Formula, Space group, Theory, RI (long-wavelength limit), Optical permittivity ε_opt, Refractive index at 589 nm, Long-wavelength refractive-index anisotropy, Δn(589 nm), Photon energy at which the direct absorption coefficient reaches 1 μm⁻¹ [eV]
Se4 Sn1 Zr1, Cmc2_1, r2SCAN+rVV10 shifted to the HSE06 gap, 3.02, 9.14, 3.54, 0.335, 0.628, 1.51